Simulation summary

At the r²SCAN level, the (101) surface of Co2Pt3Cu (space group P4/mmm) (10.4 Å film) shows a workfunction of 4.69 eV.
According to HSEsol, a two-dimensional (2D) nanosheet of TeSe2 has an EA of 3.76 eV.
According to r²SCAN, a Bi-for-Zn substitution (6-fold site) in tetragonal TiZn2O4 (space group No. 95) (on 1 of 8 sublattice sites) has a net spin magnetic moment per cell of 1 μ_B and a maximum atom-resolved spin moment of 0.413 μ_B.
According to HSE06, monoclinic BeP2 (space group No. 14) has a mean atomic volume of 16.1 Å³ per atom.